| Compound | Space group | Functional | Result |
|---|---|---|---|
| orthorhombic cesium lithium lanthanum oxide (CsLiLa₂O₄) | Cmcm, No. 63 | r2SCAN meta-GGA | second-order elastic constant C44 29.0 GPa; second-order elastic constant C55 47.6 GPa; second-order elastic constant C66 22.4 GPa |
| orthorhombic PbSbO₂Cl | Cmcm, No. 63 | r2SCAN meta-GGA | second-order elastic constant C44 27.2 GPa; second-order elastic constant C55 15.7 GPa; second-order elastic constant C66 18.8 GPa |
| orthorhombic barium copper tin selenide (BaCu₂SnSe₄) | Ama2, No. 40 | r2SCAN+rVV10 | second-order elastic constant C11 85.5 GPa; second-order elastic constant C12 28.2 GPa; second-order elastic constant C13 35.5 GPa; second-order elastic constant C22 62.9 GPa; second-order elastic constant C23 20.7 GPa; second-order elastic constant C33 86.3 GPa |
| Ba2FeO3F | P4/nmm | r2SCAN+U | second-order elastic constant C11 156 GPa; second-order elastic constant C12 88.4 GPa; second-order elastic constant C13 57.5 GPa; second-order elastic constant C33 134 GPa; second-order elastic constant C44 33.7 GPa; second-order elastic constant C66 78.1 GPa |
| SrRu(BO3)2 | R-3 | r2SCAN meta-GGA | second-order elastic constant C15 -16.7 GPa |
| orthorhombic scandium copper silicide (ScCuSi) | Pnma, No. 62 | r2SCAN meta-GGA | second-order elastic constant C44 96.3 GPa; second-order elastic constant C55 67.4 GPa; second-order elastic constant C66 72.5 GPa |
| tetragonal intermetallic LaY₂In₃ | P4/mmm, No. 123 | r2SCAN meta-GGA | second-order elastic constant C11 69.7 GPa; second-order elastic constant C12 52.5 GPa; second-order elastic constant C13 50.9 GPa; second-order elastic constant C33 74.4 GPa; second-order elastic constant C44 46.3 GPa; second-order elastic constant C66 46.8 GPa |
| monoclinic strontium iridium carbide (Sr₃IrC₄) | C2/m, No. 12 | r2SCAN meta-GGA | second-order elastic constant C11 146 GPa; second-order elastic constant C12 8.4 GPa; second-order elastic constant C13 59.1 GPa; second-order elastic constant C22 99.0 GPa; second-order elastic constant C23 38.9 GPa; second-order elastic constant C33 90.0 GPa |
| triclinic C₇H₆N₆O₂ | P-1, No. 2 | r2SCAN+rVV10 | second-order elastic constant C44 3.4 GPa; second-order elastic constant C55 7.0 GPa; second-order elastic constant C66 14.5 GPa; second-order elastic constant C14 0.2 GPa; second-order elastic constant C15 -0.2 GPa; second-order elastic constant C16 14.7 GPa |
| SrMg2Zn4 | I4/mmm | r2SCAN meta-GGA | second-order elastic constant C11 134 GPa; second-order elastic constant C12 15.7 GPa; second-order elastic constant C13 17.1 GPa; second-order elastic constant C33 88.6 GPa; second-order elastic constant C44 6.8 GPa; second-order elastic constant C66 29.7 GPa |
| Sc2CoSi3 | Cm | r2SCAN meta-GGA | second-order elastic constant C46 -12.2 GPa |
| orthorhombic lanthanum bismuth indium oxide (La₂BiInO₇) | Imma, No. 74 | r2SCAN meta-GGA | second-order elastic constant C11 248 GPa; second-order elastic constant C12 101 GPa; second-order elastic constant C13 104 GPa; second-order elastic constant C22 251 GPa; second-order elastic constant C23 107 GPa; second-order elastic constant C33 237 GPa |
| tetragonal intermetallic Ca₂PdIn | P4/mmm, No. 123 | r2SCAN meta-GGA | second-order elastic constant C11 74.5 GPa; second-order elastic constant C12 27.9 GPa; second-order elastic constant C13 41.3 GPa; second-order elastic constant C33 54.5 GPa; second-order elastic constant C44 27.8 GPa; second-order elastic constant C66 32.4 GPa |
| hexagonal intermetallic ScTi₂Zn₆ | P6/mmm, No. 191 | r2SCAN meta-GGA | second-order elastic constant C11 221 GPa; second-order elastic constant C12 57.9 GPa; second-order elastic constant C13 54.7 GPa; second-order elastic constant C33 152 GPa; second-order elastic constant C44 66.5 GPa |
| monoclinic intermetallic SrMgGa | C2/m, No. 12 | r2SCAN meta-GGA | second-order elastic constant C11 49.7 GPa; second-order elastic constant C12 25.1 GPa; second-order elastic constant C13 18.2 GPa; second-order elastic constant C22 70.7 GPa; second-order elastic constant C23 22.7 GPa; second-order elastic constant C33 52.9 GPa |
| monoclinic manganese palladium telluride (Mn₂PdTe₄) | C2/m, No. 12 | r2SCAN meta-GGA | second-order elastic constant C11 85.5 GPa; second-order elastic constant C12 44.2 GPa; second-order elastic constant C13 37.9 GPa; second-order elastic constant C22 85.6 GPa; second-order elastic constant C23 35.8 GPa; second-order elastic constant C33 88.5 GPa |
| monoclinic C₈H₈Br₄ | P2₁/c, No. 14 | r2SCAN+rVV10 | second-order elastic constant C44 9.3 GPa; second-order elastic constant C55 7.6 GPa; second-order elastic constant C66 9.1 GPa; second-order elastic constant C15 1.5 GPa; second-order elastic constant C25 0.2 GPa; second-order elastic constant C35 2.9 GPa |
| orthorhombic intermetallic La₂Ni₂Sn | Cmmm, No. 65 | r2SCAN meta-GGA | second-order elastic constant C11 81.8 GPa; second-order elastic constant C12 62.1 GPa; second-order elastic constant C13 71.2 GPa; second-order elastic constant C22 103 GPa; second-order elastic constant C23 48.0 GPa; second-order elastic constant C33 86.5 GPa |
| low-temperature argyrodite Li₆PS₅I | - | r2SCAN meta-GGA | second-order elastic constant C46 -1.2 GPa |
| tetragonal NiGe₃P₄ | I-42m, No. 121 | r2SCAN meta-GGA | second-order elastic constant C11 149 GPa; second-order elastic constant C12 63.1 GPa; second-order elastic constant C13 64.3 GPa; second-order elastic constant C33 150 GPa; second-order elastic constant C44 74.8 GPa; second-order elastic constant C66 73.0 GPa |
| monoclinic intermetallic In₄Bi₅ | C2/m, No. 12 | r2SCAN+rVV10 | second-order elastic constant C46 13.7 GPa |
| tetragonal yttrium ruthenium boride (YRu₄B₄) | I4₁/acd, No. 142 | r2SCAN meta-GGA | second-order elastic constant C11 431 GPa; second-order elastic constant C12 158 GPa; second-order elastic constant C13 179 GPa; second-order elastic constant C33 420 GPa; second-order elastic constant C44 116 GPa; second-order elastic constant C66 94.5 GPa |
| orthorhombic intermetallic TiW | Amm2, No. 38 | r2SCAN meta-GGA | second-order elastic constant C44 82.0 GPa; second-order elastic constant C55 78.8 GPa; second-order elastic constant C66 66.1 GPa |
| rhombohedral NbMo₂Se₄S₂ | R3m, No. 160 | r2SCAN+rVV10 | second-order elastic constant C11 183 GPa; second-order elastic constant C12 56.7 GPa; second-order elastic constant C13 11.5 GPa; second-order elastic constant C33 49.2 GPa; second-order elastic constant C44 12.1 GPa; second-order elastic constant C14 1.4 GPa |